First-principles data

MgZnSe2 in P6_3mc by AM05 -> hole mass (harmonic mean over directions) 0.351 m_e, shear modulus (Hill average) 19.04 GPa, Young's modulus (Hill average) 50.74 GPa, elastic constant C11 76.77 GPa, elastic constant C12 39.09 GPa
HfPtS2Se2 in Pm, isolated sheet, thickness of 2 layers by rev-vdW-DF2 (remark: doubtful: the gap is so narrow that the bands may be inverted) -> hole mass (harmonic mean over directions) 0.322 m_e